tetragonal germanium dioxide, As–Si complex (As_Ge–Si_Ge), charge 0, spin 1/2, about C2v symmetry, nucleus: Ge with 6 O at 1.87 to 1.92 Å, 2.93 Å from the atom with the most spin | DD-PBE0 on HSE06 geometries (remark: this charge is never the stable one; the sign means little, as η is near 1) | ⁷³Ge quadrupolar coupling constant: 17.9 MHz